{"formula": "aluminum arsenide (AlAs)", "sg": "F-43m", "case": "recoiling Al atom, E_recoil = 9.95 eV, single run, T = 0 K, N = 144 atoms, CN = 4 (As), PKA direction [0.34 0.92 -1], 49° off the PKA→As bond vector, impact parameter b = 1.0 Å to Al 3.9 Å ahead", "xc": "r2SCAN molecular dynamics", "distance between the recoiling atom and its original site 37.57 fs into the recoil [Å]": 2.49, "distance between the recoiling atom and its original site 55.51 fs into the recoil [Å]": 3.20, "distance between the recoiling atom and its original site 80.81 fs into the recoil [Å]": 3.81, "distance between the recoiling atom and its original site 124.64 fs into the recoil [Å]": 4.57, "distance between the recoiling atom and its original site 183.08 fs into the recoil [Å]": 4.88, "distance between the recoiling atom and its original site 270.73 fs into the recoil [Å]": 5.05}